DFT results

The (01-18) surface of YHfZr2N4 (space group R3m) was studied in r2SCAN, where its surface energy per unit area equals 1.51 J/m^2. Within r2SCAN, YScSiO5(20-1) surface (space group C2/c, no. 15) is found to have a surface energy per unit area of 1.17 J/m^2. OsSbTe(001) surface (space group P21/c, no. 14) was studied in r2SCAN+rVV10, where its surface energy per unit area equals 1.36 J/m^2. The (10-17) surface of ZnSn(BO3)2 (space group R-3) was studied in r2SCAN, where its surface energy per unit area equals 0.96 J/m^2.